Calculated properties

DFT-LDA predicts that polar orthorhombic HfO2 (space group 29) with cation-site Ca at 6.25% and compensating O vacancies on 3.12% of the O sublattice (ε_xx = ε_yy = 0% referred to the polar phase's (001) plane, this phase's own lowest-energy orientation, one SQS realization, Hf30Ca2O62) (remark: not checked against measurements) has a shortest edge of the pseudocubic cell of 4.981 Å, a middle edge of the pseudocubic cell of 5.038 Å and a longest edge of the pseudocubic cell of 5.190 Å.